Computed values

compound & symmetry & theory & average volume per atom [Å3/atom] \\
\hline
hexagonal LaNiSb & P6$_3$/mmc, #194 & PET-OMat-S (machine-learned potential) & 23.8 \\